| Compound | Symmetry | Functional | Formation energy per atom [eV/atom] |
|---|---|---|---|
| Li2CrO3 | Cc | PBE | -2.02 |